Computed values

We ran harmonic transition-state theory on r2SCAN+rVV10//rev-vdW-DF2 on cleavage of iodine from surface-bound SiF2I, with SiF2 and I both staying adsorbed, on C54-TiSi2(111) terminated by silicon (remark: the same calculation in rev-vdW-DF2 missed its lab check on barriers) and found that its lg(k_fwd/s⁻¹) at 200 °C is 11.4, its lg(k_fwd/s⁻¹) at 300 °C is 11.6, its lg(k_fwd/s⁻¹) at 400 °C is 11.7 and its log10(k_rev/s⁻¹) at 300 °C, per site at unit coverages is 10.4.

We ran r2SCAN+rVV10 on Mo_Sn in alpha-SnO in P4/nmm and found that its molybdenum Bader net charge at a total defect charge of +1 is 1.63 e and its molybdenum Bader net charge at a total defect charge of 0 is 1.33 e.

We ran DFT-r2SCAN on Ta4N3 in I4/mmm (an ordered alloy) and found that its unit-cell parameter a is 4.381 angstrom and its c is 8.578 angstrom.

When gaseous Ru(CO)2(PF3) (name: dicarbonyl(trifluorophosphine)ruthenium) is calculated with binary-encounter-Bethe (BEB) theory on Hartree-Fock orbitals with an ωB97M-V threshold (remark: not checked against measurements; Hartree-Fock's electronic state may differ from DFT's), the total electron-impact ionization cross section Q_ion(8 eV) is 0.00810 Å², the total electron-impact ionization cross section Q_ion(10 eV) is 0.379 Å², the total electron-impact ionization cross section Q_ion(12 eV) is 1.05 Å², the total electron-impact ionization cross section Q_ion(15 eV) is 2.17 Å², the total electron-impact ionization cross section Q_ion(20 eV) is 4.22 Å² and the total electron-impact ionization cross section Q_ion(30 eV) is 8.79 Å².

When the reaction Si-N + NH3 → Si-NH2 + H-N of one molecule with one Si-N bond in Si3N4 with an amorphous structure (one representative bond, d(Si–N) = 1.84 Å, forming ∠Si–N–Si = 102° and 118°, attacked Si bound to 4 N, leaving N to 3 Si) is calculated with PBE0-D3(BJ) on r2SCAN+rVV10 geometries (remark: barely checked against measurements; a learned potential made the glass; other bonds change too; probably about 0.2 eV too low, to judge by coupled cluster on molecules; the highest of 2 saddles; a higher saddle may lie on the way), the TS energy (relative to the isolated molecule and bare glass) is 2.04 eV.

When Zr_Mg in MgZn7Se8 in F-43m (atomically ordered alloy, each species in equilibrium with its pure elemental phase) is calculated with rev-vdW-DF2 with HSE06 band edges (remark: not checked against measurements), the defect formation energy E^f for a mid-gap Fermi level is 1.06 eV and the equilibrium charge state for a mid-gap Fermi level is 2 e.

When a Ta atom (in Cl5Ta; bonded to 5 Cl, and to O of the surface) of reacted TaCl5 (inserted into a surface Si-O bond) on dried amorphous SiO2 surface with strained, exposed Si and a free OH density of 1.4 nm⁻² (adsorbed at an areal density of 0.69/nm²) is calculated with PBEsol ΔSCF on r2SCAN+rVV10 geometries (remark: not checked against measurements; one small patch, and a learned potential made the glass; the surface is metastable, as it has a lower form; other products may be lower; less sure for a transition metal in a compound), the Ta 4f7/2 core-level shift with respect to Ta bound to 5 Cl atoms in gaseous TaCl5 is -1.14 eV.

When the etch step *TaCl4 + *Cl → TaCl5(g) (the Ta is an adatom, and takes Cl from the terrace) on Ta(110) with a terrace Cl density of 0.8 per nm² (1.23 nm² supercell) is calculated with RPBE//r2SCAN+rVV10 (remark: not checked against measurements; the initial surface has a lower form), the reaction energy including product desorption is 2.91 eV.